Computed values

Calculations on Mn5O8 [C2/m] with optB88-vdW yield a theoretical gap between filled and empty levels of 0.000 eV. Calculations on InAs with HSE03 yield a theoretical gap between filled and empty levels of 0.000 eV. Calculations on N replacing O (site 2 of 10) in Ta2NbVO10 [Pm] (5% N-doped) with PBE yield a theoretical gap between filled and empty levels of 0.051 eV. Calculations on a neutral Sb-on-Al antisite in Ga2AlAsSb2 [Imm2] (30-atom cell) with PW91 (remark: doubtful) yield a theoretical gap between filled and empty levels of 0.135 eV. With LDA (VWN), we obtain for Ge replacing In (next to 2 As and 2 P) in In3PAs2 [Imm2] (16.7% Ge-doped) a theoretical gap between filled and empty levels of 0.000 eV. Calculations on Ta replacing Hf in HfPtSi [Pnma] (site fraction 1/8) with r2SCAN yield a theoretical gap between filled and empty levels of 0.000 eV. With HSE06+D3(BJ), we obtain for a neutral vacancy on the C sublattice in a sheet of GeC (32-atom simulation cell) a theoretical gap between filled and empty levels of 0.765 eV and a largest spin moment on one atom of 0.280 μB. Calculations on a neutral Se vacancy (site 5 of 5) in Al8Se5S3 [P3m1] (48-atom cell) with PBE+D3(BJ) yield a theoretical gap between filled and empty levels of 1.027 eV.